- BaPdAgGa (space group R3m): r2SCAN meta-GGA elastic modulus C13 30.92 GPa, elastic modulus C33 72.15 GPa, elastic modulus C44 12.78 GPa, ν_VRH 0.341, longitudinal acoustic velocity (polycrystalline average) 3.345 km/s, aggregate shear-wave velocity VS 1.644 km/s